Simulation summary

compound, symmetry, method, remark, result
AlBiO₆Te, P3̄1c, DFT-r2SCAN, -, electron effective mass m_n* (density of states) 0.51 m_e; conduction band effective density of states N_c at 300 K 9.1e+18 per cm³; energy difference between the first and second conduction bands 0.88 eV; hole effective mass 0.68 m_e; hole DOS mass m_dh 1.1 m_e; N_V (300 K) 2.8e+19 per cm³
K₂S₆Tb₂U, C2/m, r2SCAN+rVV10 shifted to the HSE06 gap, 4f levels left out, optical absorption edge at 1 μm⁻¹ (direct transitions only) 2.90 eV; computed absorption onset energy minus bandgap 0.09 eV; optical absorption edge at 10 μm⁻¹ (direct transitions only) 4.53 eV; α_dir(589 nm) 0.00 per μm; theoretical maximum power conversion efficiency of a 0.5 μm thick solar cell from direct absorption 3.5 %
AlBiS₅Sr₂, Cmc2₁, DFT-HSE06, -, computed smallest valence-to-conduction band separation at the same k-point 2.98 eV; computed E_g (with SOC) 2.25 eV; computed SOC-corrected minimum direct gap 2.42 eV
Np₂Rb₃ScTe₆, C2/m, r2SCAN+rVV10, -, electron effective mass m_n* (density of states) 0.88 m_e; conduction band effective density of states N_c at 300 K 2.1e+19 per cm³; energy separation to the next conduction band of the same spin 0.13 eV; energy distance to the bottom of the conduction band of opposite spin 0.25 eV; hole effective mass 0.68 m_e; hole DOS mass m_dh 0.52 m_e
Cu₄Ni₂Y₃, C2/m, DFT-r2SCAN, -, Fermi-level density of states 0.69 per eV per atom
C₁₀H₁₈CaCl₂F₂N₂O₄, P2₁, r2SCAN+rVV10, -, effective mass of holes in the a direction 2.3 m_e; effective hole mass parallel to b 24 m_e
HMgPRa, P3m1, r2SCAN shifted to the HSE06 gap, -, RI (long-wavelength limit) 2.55; ε_inf 6.52; index of refraction n for 589 nm light 2.81; long-wavelength refractive-index anisotropy 0.057; Δn at 589 nm 0.077; ν_d 7.1
Au₃Mn₃Pd₂, P6̄2m, DFT-r2SCAN, -, Fermi-level density of states 0.28 per eV per atom
CuIrRh₆, C2/m, DFT-r2SCAN, -, Rh 4d projected DOS at the Fermi level (states/eV per Rh atom) 1.03; Ir 5d projected DOS at the Fermi level (states/eV per Ir atom) 1.12; Cu 3d projected DOS at the Fermi level (states/eV per Cu atom) 0.38
AmFrN₃O₁₁, R3̄c, DFT-r2SCAN, -, computed smallest valence-to-conduction band separation at the same k-point 2.36 eV; computed E_g (with SOC) 2.05 eV
CsFe2PdCl8, C2/m, r2SCAN+U+rVV10 shifted to the HSE06 gap, -, "n (E ∥ b, λ = 589 nm) 0.34; refractive index at 589 nm for light polarized at 7° to a 2.14; n (λ = 589 nm, E nearly ⊥ ab) 1.99"
Sc₂Zn₁₇, R3̄m, DFT-r2SCAN, -, resistivity–mean free path product along the worst axis 19.6 ×10⁻¹⁶ Ω m²
Ag₂SiTe₃, Imm2, r2SCAN+rVV10, -, L* value 63; a* coordinate in CIELAB color space -2; yellowness (b*) 0.00; CIELAB chroma 2
AgSnZnZr, Pmmm, DFT-r2SCAN, -, principal EFG component V_zz at the Zn site 4.41 ×10²¹ V/m²; η_Q(Zn) 0.71; magnitude of the Zn quadrupole coupling constant 13.0 MHz; frequency of the uppermost Zn NQR line 3.61 MHz; principal EFG component V_zz at the Sn site 23.4 ×10²¹ V/m²; η_Q(Sn) 0.15
GaMn₂Pd₄Sb, R3̄m, DFT-r2SCAN, -, ratio of absorption cross-section to particle volume for a small sphere suspended in water at wavelengths of 400 to 700 nm 23 μm²/μm³; ratio of absorption cross-section to particle volume for a small sphere suspended in water at wavelengths of 700 to 1350 nm 6.5 μm²/μm³
C₃F₂La₆, C2/m, DFT-r2SCAN, -, bulk modulus B 65 GPa